{"formula": "cubic RuSe2(100) with a cubic PbSe(100) overlayer", "xc": "r2SCAN+rVV10 with HSE06 band edges", "valence offset (film less substrate) [eV]": 0.557, "conduction offset (film less substrate) [eV]": -0.359}
{"formula": "orthorhombic Te2SO7(010) with an orthorhombic Ba5Sb4(001) overlayer", "xc": "r2SCAN+rVV10 with HSE06 band edges", "valence offset (film less substrate) [eV]": 3.24, "conduction offset (film less substrate) [eV]": -0.872}
{"formula": "hexagonal MoTe2(0001) with a hexagonal K3P(0001) overlayer", "xc": "r2SCAN+rVV10 with HSE06 band edges", "valence offset (film less substrate) [eV]": 0.644, "conduction offset (film less substrate) [eV]": 0.308}
{"formula": "Pnma BaH2(001) on Fm-3m K2SnCl6(111)", "xc": "r2SCAN+rVV10 with HSE06 band edges", "valence offset (film less substrate) [eV]": 3.10, "conduction offset (film less substrate) [eV]": 3.29}
{"formula": "Fm-3m RbCl(100) on P63mc AlN(11-20)", "xc": "r2SCAN+rVV10 with HSE06 band edges", "valence offset (film less substrate) [eV]": -1.77, "conduction offset (film less substrate) [eV]": -1.12}
{"formula": "F-43m AlAs(110) on R-3m CdCN2(11-20)", "xc": "r2SCAN+rVV10 with HSE06 band edges", "valence offset (film less substrate) [eV]": 1.28, "conduction offset (film less substrate) [eV]": -0.341}
{"formula": "cubic GaAs(110) with a cubic AgBr(110) overlayer, coincidence cell 2", "xc": "r2SCAN+rVV10 with HSE06 band edges", "valence offset (film less substrate) [eV]": -1.12, "conduction offset (film less substrate) [eV]": -0.478}
{"formula": "rhombohedral SnSb2Te4(0001) with a B3 AlSb(111)A overlayer, coincidence cell 2", "xc": "r2SCAN+rVV10 with HSE06 band edges", "valence offset (film less substrate) [eV]": 0.399, "conduction offset (film less substrate) [eV]": 1.73}
{"formula": "P4/nmm BiOI(001) on P4/nmm LaOF(001)", "xc": "r2SCAN+rVV10 with HSE06 band edges", "valence offset (film less substrate) [eV]": 0.311, "conduction offset (film less substrate) [eV]": -4.07}
{"formula": "cubic Si(110) with an orthorhombic InBr(010) overlayer, coincidence cell 3", "xc": "r2SCAN+rVV10 with HSE06 band edges", "valence offset (film less substrate) [eV]": -0.384, "conduction offset (film less substrate) [eV]": -0.193}
{"formula": "Pmn21 Ag3PSe4(010) on F-43m GaAs(111)A, fit 2", "xc": "r2SCAN+rVV10 with HSE06 band edges", "valence offset (film less substrate) [eV]": -0.792, "conduction offset (film less substrate) [eV]": -0.770}
{"formula": "cubic Si(100) with a tetragonal Sr4P2O(001) overlayer", "xc": "r2SCAN+rVV10 with HSE06 band edges", "valence offset (film less substrate) [eV]": -0.224, "conduction offset (film less substrate) [eV]": 0.566}
{"formula": "Pm-3m Na3OCl(100) on Fm-3m MgO(100)", "xc": "r2SCAN+rVV10 with HSE06 band edges", "valence offset (film less substrate) [eV]": 0.564, "conduction offset (film less substrate) [eV]": -2.47}
{"formula": "I4/mmm Ca4As2O(001) on R-3m Bi2Te2Se(0001)", "xc": "r2SCAN+rVV10 with HSE06 band edges", "valence offset (film less substrate) [eV]": 1.06, "conduction offset (film less substrate) [eV]": 2.63}
{"formula": "cubic InP(100) with a tetragonal LaOCl(001) overlayer", "xc": "r2SCAN+rVV10 with HSE06 band edges", "valence offset (film less substrate) [eV]": -2.76, "conduction offset (film less substrate) [eV]": 1.46}
{"formula": "cubic Ge(100) with a cubic AlP(110) overlayer, coincidence cell 4", "xc": "r2SCAN+rVV10 with HSE06 band edges", "valence offset (film less substrate) [eV]": -1.66, "conduction offset (film less substrate) [eV]": -0.0664}
{"formula": "cubic LaP(100) with an orthorhombic GeS(100) overlayer", "xc": "r2SCAN+rVV10 with HSE06 band edges", "valence offset (film less substrate) [eV]": -0.290, "conduction offset (film less substrate) [eV]": 1.32}
{"formula": "pyrochlore Gd2Sn2O7(110) with a cubic CdSe(110) overlayer", "xc": "r2SCAN+rVV10 with HSE06 band edges", "remark": "4f levels left out", "valence offset (film less substrate) [eV]": 1.34, "conduction offset (film less substrate) [eV]": -1.82}
{"formula": "rhombohedral Al2O3(01-12) with a tetragonal SnO2(100) overlayer, coincidence cell 2", "xc": "r2SCAN+rVV10 with HSE06 band edges", "valence offset (film less substrate) [eV]": 0.765, "conduction offset (film less substrate) [eV]": -4.58}
{"formula": "cuprite Cu2O(111) with a monoclinic Ba2TiO4(010) overlayer", "xc": "r2SCAN+rVV10 with HSE06 band edges", "valence offset (film less substrate) [eV]": -1.97, "conduction offset (film less substrate) [eV]": 1.84}
{"formula": "I4/mmm Sr4As2O(001) on P42/mnm SnO2(100)", "xc": "r2SCAN+rVV10 with HSE06 band edges", "valence offset (film less substrate) [eV]": 2.78, "conduction offset (film less substrate) [eV]": 1.68}
{"formula": "rhombohedral BaSnF6(11-20) with a B1 HoN(100) overlayer", "xc": "r2SCAN+rVV10 with HSE06 band edges", "remark": "4f levels left out", "valence offset (film less substrate) [eV]": 6.31, "conduction offset (film less substrate) [eV]": -0.616}
{"formula": "orthorhombic Ag3PSe4(010) with a monoclinic YTaO4(010) overlayer", "xc": "r2SCAN+rVV10 with HSE06 band edges", "valence offset (film less substrate) [eV]": -2.64, "conduction offset (film less substrate) [eV]": 1.66}
{"formula": "Fd-3m MgAl2O4(110) on F-43m BP(110)", "xc": "r2SCAN+rVV10 with HSE06 band edges", "valence offset (film less substrate) [eV]": -3.37, "conduction offset (film less substrate) [eV]": 1.95}